Simulation summary

low quartz (silicon dioxide), H interstitial next to an Al dopant on a Si site, net spin 1 μB at charge +1 and 0 μB at charge 0 by r2SCAN meta-GGA (remark: one charge would lose its carrier to a band; depends on the cell's size; such energies were too low in their lab check) => vertical transition energy for radiative electron capture, initial charge state +1 6.26 eV, vertical optical ionization energy, hole to the valence band, initial charge state +1 0.34 eV
interstitial H near the interface of amorphous Al2O3 on bixbyite In2O3(001), 2.6 Å into the bixbyite In2O3 from interface 2, bonded to 1 O at charge +1, bonded to 1 Al + 1 In at charge -1 by r2SCAN meta-GGA (remark: one site in one model; one charge is only metastable; not converged with the cell's size; its depth differs with its charge; the same calculation in HSE06 missed its lab check) => ε(+1/-1) − E_VBM of bixbyite In2O3 2.63 eV
CH4 on pristine rutile-type GeO2(110), coverage 0.93 per nm², intact by RPBE-D3//r2SCAN+rVV10 (remark: depends on the slab's thickness) => adsorption energy (negative if bound) -0.23 eV
bare, unpassivated amorphous HfO2, Cl atom (bonded to Hf of the surface) of reacted HfCl4 (split into Cl3Hf (on Hf and O) and Cl (on Hf)), coverage 0.84 per nm² by HSE06 ΔSCF on r2SCAN+rVV10 geometries (remark: its lab check passed, but had no case like this; one small patch, and a learned potential made the glass; other products may be lower) => EB(Cl 2p3/2) (adsorbate-free surface E_vac = 0, calibrated to one experimental line) 203.11 eV
amorphous indium gallium zinc oxide with an atomic ratio of In:Ga:Zn = 1:1:2, Zn atom (bonded to 3 O; to 4 O without the defect; 2.51 Å from the defect) at an O vacancy holding one H (charge +1; as H on metal; the missing O was bonded to 1 Ga and 2 Zn; nearest metals Ga at 1.9 Å, Zn at 1.9 Å, Zn at 2.5 Å, Ga at 3.3 Å and Zn at 3.4 Å) by r2SCAN meta-GGA (remark: not checked against measurements; a learned potential made the glass; without the cell's charged background, about 0.2 eV higher per unit of positive charge; with the core hole its sign may differ) => initial-state Zn 1s binding energy relative to the average for zinc in the defect-free film 1.44 eV, defect-induced initial-state shift in the Zn 1s binding energy of the same atom 1.40 eV
ferroelectric o-phase (Pca21) ZrO2 (001) layer between two grounded Zr-terminated ZrN (111) contacts, 8 cation planes thick, rock-salt ZrN strained to fit the film, abrupt single-domain model, polarization counted from cubic fluorite by r2SCAN+rVV10 (remark: this method missed its lab check; the electrode is strained by up to 6.2%; a band edge is near the Fermi level in r2SCAN+rVV10, so carriers may spill into the film; includes any change in the interface's bonding) => effective screening length λ_eff 0.059 Å
Zn in place of one Ti atom 0.8 Å below the Si/Ti-terminated TiSi(210) surface, axes b < c < a by BEEF-vdW on rescaled rev-vdW-DF2 geometries (remark: the same calculation in rev-vdW-DF2 missed its lab check on pure metals) => formation energy of substitutional Zn on the Ti site (referenced to the elemental solids) 2.01 eV, energy of the impurity at this site relative to the same kind of site 5.1 Å deep (negative means more stable here) -1.14 eV
bare (10-10)-oriented GaN surface, ordered monolayer of the carboxylic acid C19H38O2 (R-COOH → RCOO* + H*, R = octadecyl, H* on a surface anion) by rev-vdW-DF2 (remark: this kind of calculation missed its lab check) => molecular areal density of lowest energy per molecule (candidates 2.43, 3.04 and 4.06) 3.04 molecules/nm²
gas-phase oxidative addition WCp2 + PH3 → WH(PH2)Cp2 by ωB97M-V//ωB97X-D3(BJ) (remark: this method missed its lab check on transition metals' reaction enthalpies; strong spin-orbit coupling is left out) => heat of reaction ΔH at 298 K -161.0 kJ mol⁻¹, ΔGr at 1 bar and 100 °C -99.7 kJ mol⁻¹, ΔGr at 1 bar and 200 °C -83.5 kJ mol⁻¹, ΔGr at 1 bar and 300 °C -67.6 kJ mol⁻¹, ΔGr at 1 bar and 400 °C -51.9 kJ mol⁻¹
Ru(CO)5(ads) on H-precovered Ru(0001) with an H areal density of 10.1 × 10^14 cm⁻², 1.59 nm² cell by rev-vdW-DF2 (remark: a ligand is bound by another atom than usual; an adsorbed state may be short-lived; it may split as it lands; the search may have missed a lower arrangement of the layer) => r_max(Ru–O), adsorbate-internal bonds 2.37 Å
V_O near the orthorhombic HfO2(100)/amorphous SiO2 interface, 5.0 Å into the amorphous SiO2 from interface 1, total charge 0, reaction: Si-Si + H2O → Si-OH + H-Si by r2SCAN meta-GGA (remark: one path at one site in one model; may include a change elsewhere in the stack; the products have a lower arrangement; not checked against measurements) => EFS − E(site⁰) − E(H2O, gas) -1.62 eV
a-Ga-Zn-O (cation ratio Ga:Zn = 1:5), Zn atom (neighbours O at 1.91, 1.99 and 2.05 Å; H at 1.69 Å; nearest metal Ga at 2.89 Å; 1.69 Å from the defect) at an O vacancy holding one H (charge -1; as H on metal; the missing O was bonded to 1 Ga and 3 Zn; nearest metals Ga at 1.6 Å, Zn at 1.7 Å, Zn at 2.1 Å, Zn at 2.2 Å and Zn at 3.0 Å) by HSE06 on r2SCAN geometries (remark: such values missed their lab check; a learned potential made the glass; it may ionize in a larger cell; metals trap two of the electrons, and in HSE06 such forms are almost never as stable as charge +1) => ⁶⁷Zn NMR quadrupolar coupling parameter C_Q -17.1 MHz, asymmetry parameter of the nuclear quadrupole interaction 0.80
amorphous indium gallium zinc oxide with an atomic ratio of In:Ga:Zn = 1:1:4, Zn atom (with a share of the trapped electrons; neighbours O at 1.98, 1.98 and 2.16 Å; nearest metal Zn at 2.51 Å; 1.51 Å from the defect) at an O vacancy (charge 0; the missing O was bonded to 1 In and 3 Zn; nearest metals Zn at 1.5 Å, Zn at 1.6 Å, Zn at 1.6 Å, In at 2.4 Å and Zn at 3.6 Å) by r2SCAN ΔSCF (remark: not checked against measurements; a learned potential made the glass) => Zn 2p BE shift vs. mean Zn BE of the defect-free film 0.46 eV
elementary step *ScBr2 → *ScBr + *Br over Sc/Si-terminated ScSi(010) (lattice parameters ordered c < a < b) by harmonic transition-state theory on optB88-vdW//rev-vdW-DF2 (remark: the same calculation in rev-vdW-DF2 missed its lab check on barriers) => log10 kf(200 °C) in s⁻¹ 0.5, log10 kf(300 °C) in s⁻¹ 2.6, log10 kf(400 °C) in s⁻¹ 4.1, log10 of the reverse rate constant in s⁻¹ at 300 °C, per site at unit coverages 8.8
hydroxyl-terminated wurtzite ZnO(0001) with bridging OH at a surface density of 5.6 nm⁻², surface Zn atom (bonded to 4 O, and to Cl of the adsorbate; 1.1 Å below the adsorbate-free surface's top heavy atom) beside intact adsorbed HfCl4, coverage 0.92 per nm² by r2SCAN ΔSCF on r2SCAN+rVV10 geometries (remark: its lab check passed, but had no case like this; the slab has an unscreened polarization field; a bond of the surface opens) => Zn 2p3/2 core-level shift from the substrate line (final-state part only) 0.23 eV
gas-phase oxidative-addition pathway from Co(CH2CHCH2)(CO)2 + HI to CoH(CH2CHCH2)I(CO)2 by ωB97X-D3(BJ) => TS entropy at 298 K and 1 bar relative to separated reactants (singlet pathway, step 2 of 2) -156.6 J/(mol K), change in zero-point energy from the free reactants to the transition state of step 2 of 2 on the singlet surface 7.2 kJ mol⁻¹
HfB2 (hafnium diboride) in P6/mmm, hexagonal, solute Rh atoms, rich limits set by the pure elements or spontaneous vacancies, ignoring other compounds by r2SCAN meta-GGA (remark: this method missed its lab check; may not be converged with the cell's size; this route is in doubt) => equilibrium activation energy for diffusion by the Hf vacancy mechanism, relative to its most stable site (Hf-rich limit) 11.22 eV, activation energy for Hf-vacancy-mediated diffusion at equilibrium under B-rich conditions, referenced to the most stable site 5.90 eV
zincblende SiGe, H interstitial next to a Ga dopant on a Si site, an ordered alloy, charge -1, spin 1/2, about Cs symmetry, nucleus: Ge with 1 H at 1.72 Å, 2 Si at 2.36 Å and 1 Ga at 2.40 Å, 3.29 Å from the atom with the most spin by DD-PBE0 on HSE06 geometries (remark: this charge is never the stable one; probably depends on the cell's size) => atomic spin population (Voronoi partitioning) 0.110 electrons
C_O with added H near the a-HfO2/a-InGaZnO4 interface, 6.1 Å into the amorphous InGaZnO4 from interface 1 by HSE06 hybrid DFT (remark: one site in one model; one charge is only metastable; the passivant doesn't stay bonded at the defect; includes a wider rearrangement of the stack; an unsure charge correction; its depth differs with its charge; this method missed its lab check) => thermodynamic charge-state transition energy (+7/+5) measured from the valence band top of amorphous InGaZnO4 3.67 eV, thermodynamic charge-state transition energy (+5/+4) measured from the valence band top of amorphous InGaZnO4 4.46 eV
amorphous Ga-Zn oxide (Ga:Zn = 1:2), Zn atom (bonded to 4 O at 1.97 to 2.06 Å), defect-free, quenched sample 3 by r2SCAN meta-GGA (remark: such values missed their lab check; a learned potential made the glass) => ⁶⁷Zn NMR quadrupolar coupling parameter C_Q 17.1 MHz, asymmetry parameter of the nuclear quadrupole interaction 0.78
GaAs(110) surface, no adsorbates or surface termination groups, reaction Ti(NMe2)4 → Ti(NMe2)3* + NMe2* (dissociative adsorption), 1.35 nm² cell by HSE06-D3(BJ)//r2SCAN+rVV10 (remark: r2SCAN+rVV10 missed its lab check on barriers; a higher saddle may lie on the way; the saddle covers only a later part of the step; the saddle covers only part of the step; the saddle may be that of another motion) => Ea,rev 0.49 eV
ZrB2 in P6/mmm, dissolved Cr, rich limits set by the pure elements or spontaneous vacancies, ignoring other compounds by PBEsol on r2SCAN geometries (remark: not checked against measurements; may not be converged with the cell's size; this route is in doubt) => Q_int (equilibrium, Zr-rich, from the most stable site) 6.86 eV, Q_int (equilibrium, B-rich, from the most stable site) 10.10 eV
gaseous AlH2(OH), name: dihydrido(hydroxo)aluminium by G0W0@ωB97X-D3(BJ)//ωB97X-D3(BJ) => binding energy of occupied level 1 counted down from the HOMO, degenerate levels counted once 11.4 eV
a-Ga-Zn-O (cation ratio Ga:Zn = 2:1), O atom (bonded to 3 Ga; 3.45 Å from the defect) at an O vacancy (charge +2; the missing O was bonded to 2 Ga and 1 Zn; nearest metals Ga at 1.8 Å, Zn at 2.3 Å, Ga at 2.4 Å, Ga at 3.1 Å and Ga at 3.1 Å) by HSE06 on r2SCAN geometries (remark: such values missed their lab check; a learned potential made the glass) => C_Q(¹⁷O) 5.75 MHz
rupture of the Si-N bond between SiF2 and NH in ring SiF2NH(SiH2NH)3 (cluster model of silicon nitride) by HF with H3O⁺ in water, 3 further explicit waters, etchant at 1 mol/L, its parts already together, associative path by LC-ωPBE-D3(BJ)/SMD//B3LYP-D4 (remark: this method missed its lab check; no saddle was found, so a constrained structure stands in for it) => Gibbs free energy change from the isolated reactants to transition state 3 (silicon–nitrogen bond scission) at 25 °C 4.4 kJ mol⁻¹
V_Si-2H complex near the Si2N2O/Si(001) interface, 3.5 Å into the Si from interface 1 by r2SCAN meta-GGA (remark: one site in one model; includes a wider rearrangement of the stack; an unsure charge correction; a broken-symmetry spin state; the same calculation in HSE06 missed its lab check) => thermodynamic transition level ε(+1/0) relative to the Si valence band maximum 0.61 eV
bare Ni(111), ordered monolayer of the thiol C11H22S (R-SH → RS* + ½ H2, R = undec-10-enyl), 4.81 molecules per nm², 1 per cell by r2SCAN+rVV10 on rev-vdW-DF2 geometries (remark: not checked against measurements; uncertain by about 0.2 μB) => coating-induced spin moment change of the ferromagnetic slab -0.6 μB per molecule
one Cd atom on suspended single-layer 1T-PtS2 with a closest-spaced pair of V_S, one per face by r2SCAN+rVV10 (remark: not checked against measurements; the empty opening is metastable; assumes that the spin changes freely) => ΔE‡ for passage through the sheet, relative to the landing site 1.31 eV, barrier to cross the sheet from its most stable binding site 1.38 eV
a-SiC:H with 42 at.% H (modeled as Si40C44H60), reaction Si-H + H2S → Si-SH + H2 of one molecule with one Si-H bond, lowest found in a search over such bonds by r2SCAN on r2SCAN+rVV10 geometries (remark: barely checked against measurements; the glass is a bond-switching model; probably about 0.2 eV too low, to judge by coupled cluster on molecules) => ΔE‡ (relative to the separated gas molecule and glass) 1.82 eV
Ir(C2H4)2Cp adsorbed on Ir(211) precovered with 1.6 (Cp) per nm², 1.82 nm² cell by rev-vdW-DF2 (remark: this method missed its lab check on clean surfaces) => formation energy (against Ir(C2H4)2Cp(g)) -2.96 eV, ΔΔE_ads vs. clean surface (positive = weaker binding) 1.96 eV
one In adatom on freestanding perfect 1H-WSe2 monolayer with the in-plane lattice expanded by 2% biaxially by rev-vdW-DF2 on r2SCAN+rVV10 geometries (remark: not checked against measurements) => ΔE‡ for passage through the sheet, relative to the landing site 4.60 eV
second transition state in the aqueous oxidation of the Si-Si bond of SiF-Si at a corner of a ten-atom cage cut from silicon and capped with H, as on a (111) face (a cluster model of silicon) by HO2⁻, 3 further explicit waters, etchant at 1 mol/L, multistep oxidation; at this point: Si-O forms, Si-Si breaks, O-O breaks and H transfer by B3LYP-D4/C-PCM => Si–Si(leaving group) distance 2.452 Å, magnitude of the imaginary wavenumber 297 1/cm, d(Si–O) of the forming bond 2.406 Å, angle between the incoming and leaving groups at the reaction center 43 deg